DFT results

Calculations on an O atom (neighbours Zn at 2.02 Å (which has 4 O), Zn at 2.03 Å (4 O), In at 2.19 Å (6 O), In at 2.19 Å (6 O)) in a-InGaZnO (In:Ga:Zn = 2:1:2) (sample 2, generated by quenching, no defect introduced, smeared by 1 eV, energy axis anchored to the peak position measured for ZnO) with r2SCAN with half a core hole (remark: such values missed their lab check; a learned potential made the glass) yield an oxygen K-edge XAS onset (0.25 Mb cross-section threshold) of 531.73 eV, a center of mass of the O K-edge XAS spectrum between 528 and 548 eV of 538.44 eV, an O K-edge XAS peak position (1st of 2 peaks) of 534.2 eV and an energy of the 2nd of 2 peaks in the O K-edge XANES of 537.5 eV.
Calculations on an O atom (neighbours Zn at 1.90 Å (which has 4 O), Zn at 1.92 Å (4 O), Zn at 2.00 Å (4 O), Zn at 2.01 Å (5 O)) in a-InGaZnO (In:Ga:Zn = 4:2:3) (sample 1, generated by quenching, no defect introduced, smeared by 1 eV, energy axis anchored to the peak position measured for ZnO) with r2SCAN with a full core hole (remark: such values missed their lab check; a learned potential made the glass) yield an oxygen K-edge XAS onset (0.25 Mb cross-section threshold) of 532.45 eV, a center of mass of the O K-edge XAS spectrum between 528 and 548 eV of 538.87 eV, an O K-edge XAS peak position (1st of 3 peaks) of 534.6 eV, an energy of the 2nd of 3 peaks in the O K-edge XANES of 535.8 eV and an O K-edge absorption peak energy (3rd of 3 peaks) of 543.7 eV.